Computed values

When Os impurity in hafnium metal [P63/mmc] is calculated with PBEsol on r2SCAN geometries (remark: the same calculation in r2SCAN missed its lab check on differences between solutes), the equilibrium activation enthalpy of vacancy-assisted diffusion, with its most stable site as the zero of energy is 3.19 eV.
When dissolved K in W [Im-3m] is calculated with RPBE on r2SCAN geometries (remark: the same calculation in r2SCAN missed its lab check on differences between solutes), the equilibrium activation enthalpy of vacancy-assisted diffusion, with its most stable site as the zero of energy is 4.25 eV.